Computed values

A Br atom (in Br3Hf; bonded to Hf, and to Hf of the surface; Br-Hf 2.66 Å, Br-surface Hf 2.87 Å) of the adsorbed product of the step O-H* + HfBr4 → O-HfBr3* + HBr on hydroxylated monoclinic HfO2(-111), with 2.3 terminal OH and 2.3 bridging OH per nm² (coverage 0.76 per nm²) was studied in r2SCAN ΔSCF on r2SCAN+rVV10 geometries (remark: its lab check passed, but had no case like this; the product may have lower forms), where its core-level Br 3d5/2 binding energy (from the vacuum level of the adsorbate-free surface, calibrated to one measured line) equals 74.09 eV.